DFT results

When Sr5Ag2Sn (I4/mcm) is calculated with r²SCAN, the 4d orbital population per Ag atom (occupied states) is 9.9, the Ag 4d-band center vs. E_F (occupied states) is -4.98 eV, the 5s orbital population per Sn atom (occupied states) is 1.8, the Sn 5s-band center vs. E_F (occupied states) is -6.91 eV, the 5p orbital population per Sn atom (occupied states) is 4.4 and the Sn 5p-band center vs. E_F (occupied states) is -1.46 eV.
We ran r2SCAN+rVV10 on FrAgPaSe3 (No. 63) and found that its density-of-states mass of conduction electrons is 11 m_e, its CB effective density of states at room temperature is 9.1e+20 cm^-3, its energy offset of the next same-spin conduction band is 0.00 eV, its valence band DOS mass is 25 m_e, its N_V (300 K) is 3.1e+21 cm^-3 and its energy separation to the next valence band of the same spin is 0.00 eV.